charge-compensated La-doped tetragonal Hf₀.₅Zr₀.₅O₂ (P42/nmc) with La on 6.25% of cation sites and vacancies on 1.56% of O sites (film constrained in plane to the (111) net of the polar phase, biaxially strained by +1%, own lowest-energy orientation, alloy modeled by one Hf₁₅Zr₁₅La₂O₆₃ SQS) was studied in LDA (remark: the same calculation in r2SCAN+rVV10 missed its lab check; the tetragonal cell is distorted, and is tetragonal only on average), where its average low-frequency dielectric constant at constant strain equals 35.4, its static ε^S33 in the film frame, fourfold axis at ~55° to the film normal equals 27.8, its lowest principal static dielectric constant at constant strain equals 22.4, its intermediate principal value of the clamped static dielectric tensor equals 34.5 and its largest principal static εr at constant strain equals 49.2.
A Ti dopant on a Ga site (TiGa) in gallium nitride (total magnetic moment 0 μB for q = +1 and 1 μB for q = 0) was studied in r2SCAN + one-dimensional multiphonon theory with HSE06 coupling (remark: one charge would lose its carrier to a band; other routes probably dominate; depends on where the coupling is taken; such values missed their lab check badly, and real capture can be far faster), where its direct nonradiative multiphonon electron capture cross section at T = 300 K, initial charge state +1 equals 1.6e-23 cm².
Within PBEsol, the complex stacking fault on (1 1 1) with displacement vector 1/6[1 1 -2] in L12 Al3Lu (remark: not checked against measurements) is found to have a stacking fault energy of 0.560 J/m².
atomic S adsorbed on bare NiSi(010), in the setting Pnma, whose b is the shortest axis (coverage 0.89 per nm²) was studied in r2SCAN+rVV10 (remark: the thin slab distorts; the surface is metastable, as it has a lower form; a bond of the surface opens), where its energy cost of deforming the surface to its adsorbed geometry equals 0.20 eV, its adsorbate-surface interaction energy E_int at the adsorbed geometry equals -5.44 eV, its non-local van der Waals contribution to the adsorption energy equals -0.19 eV, its change in zero-point energy upon adsorption equals 0.05 eV and its harmonic wavenumber of the highest-frequency adsorbate mode equals 469 cm^-1.
Within r2SCAN+rVV10, Hf(OMe)4 adsorbed on bare Co(0001) (not dissociated, surface concentration 0.68E14 cm-2) (remark: this method missed its lab check; counts from the monomer, though the vapour can be largely dimers) is found to have an electronic adsorption energy ΔE_ads, exothermic negative of -2.13 eV.
CH₃C(CH₃)OH* → CH₃C(CH₃)O* + H* on W(110) was studied in harmonic transition-state theory on rev-vdW-DF2 (remark: this method missed its lab check on barriers), where its log10 of the forward rate coefficient in s⁻¹ at 200 °C equals 8.7, its log10 of the forward rate coefficient in s⁻¹ at 300 °C equals 9.5, its log10 of the forward rate coefficient in s⁻¹ at 400 °C equals 10.0 and its log10 of the reverse rate constant in s⁻¹ at 300 °C, per site at unit coverages equals -3.4.
Within r2SCAN+rVV10 + harmonic transition-state theory on rescaled r2SCAN geometries and vibrations, Cᵢ diffusion in cobalt aluminide [Pm3̄m] (remark: not checked against measurements; run without spin, though r2SCAN would give the crystal moments) is found to have a base-10 logarithm of the diffusivity D (m²/s) at 100 °C of -15.7, a base-10 logarithm of the diffusivity D (m²/s) at 400 °C of -11.6, a base-10 logarithm of the diffusivity D (m²/s) at 800 °C of -9.6, an activation energy for diffusion from the Arrhenius slope at 400 °C of 0.68 eV and a log₁₀[D₀/(m² s⁻¹)] at 400 °C of -6.4.
the Si–O bond-breaking reaction between H2O and the organosilicate low-k model compound Si(CH₃)₂F-OSiH₃ in the aqueous phase (neat H₂O, associative path, 3 added explicit H₂O) was studied in PBE0-D3(BJ)/SMD//B3LYP-D4 (remark: this method missed its lab check), where its ΔG of the reactant complex vs. separated reactants (25 °C) equals 24.4 kJ/mol, its free energy of activation from the separated reactants to the first transition state at 25 °C (Si–O bond formation with 2 hydrogen transfers) equals 103.0 kJ/mol, its free energy of the adduct intermediate relative to the isolated reactants at 25 °C equals 93.1 kJ/mol and its Gibbs energy ΔG of the post-reactive complex relative to the reactants at infinite separation (25 °C) equals 24.6 kJ/mol.
Within PBEsol ΔSCF on HSE06 geometries, an Al atom (bonded to 1 O at 1.81 Å and 3 N at 1.89 to 1.91 Å; 0.8 Å into the Al0.25Ga0.75N from the interface at the Ga face (0001) of Al0.25Ga0.75N) in a stack of Al₂O₃/Al₀.₂₅Ga₀.₇₅N(0001) (remark: atoms' shifts narrowly missed their lab check; one small model of the interface; the glass has partly ordered; the frozen core made Al's shifts 12% off in test molecules) is found to have an Al 2p core-electron binding energy shift (ΔCEBE), with the Al₀.₂₅Ga₀.₇₅N interior average set to zero of 0.29 eV, a ΔEB(Al 2p, initial state) relative to the Al₀.₂₅Ga₀.₇₅N interior mean of 0.10 eV and a final-state term of ΔEB(Al 2p) relative to the mean line in the Al₀.₂₅Ga₀.₇₅N interior of 0.19 eV.
A Ga atom (bonded to 4 O; 3.99 Å from the defect) at interstitial H (charge +1; as a hydroxyl; nearest metals Zn at 2.4 Å, Ga at 2.4 Å, Ga at 2.5 Å, Ga at 2.5 Å and Zn at 2.6 Å) in amorphous oxide with a metal composition of In:Ga:Zn = 1:3:6 was studied in r2SCAN (remark: such values missed their lab check; a learned potential made the glass; includes a lasting rearrangement of the glass), where its quadrupole interaction constant C_Q of the ⁷¹Ga nucleus equals 15.9 MHz and its electric-field-gradient (EFG) asymmetry η equals 0.18.
Within r2SCAN+rVV10//rev-vdW-DF2, the reaction EtCpH* → (EtCp)* + H* on Co/Si-terminated CoSi2(110) (EtCpH: 1-ethylcyclopentadiene) (remark: the same calculation in rev-vdW-DF2 missed its lab check) is found to have an energy barrier for the surface reaction from the adsorbed initial state of 0.79 eV and an apparent activation barrier, referenced to the gas-phase reactant of -1.14 eV.
The reaction Ru(C6H6)(chd) → C12H13Ru* + H* (by C-H scission; Ru(C6H6)(chd) = (benzene)(1,3-cyclohexadiene)ruthenium) at a full inhibitor layer of (dimethylamino)trimethylsilane (bound by SiMe3(NMe2) → SiC5H14N* + ½ H2; 1.9 per nm²) on bare ruthenium(0001) (1.57 nm² surface unit cell, gas-phase pressure of 10 Pa) was studied in transition-state theory on optB88-vdW//r2SCAN+rVV10 (remark: not checked against measurements; the inhibitors move aside, over an unknown barrier; with estimated vibrations), where its decadic logarithm of the rate coefficient in s⁻¹ for reaction out of the adsorbed state at 250 °C equals 9.3, its log10 of the reverse rate constant in s⁻¹ at 250 °C equals 7.5 and its log10 of the reactive sticking coefficient at 250 °C equals -2.2.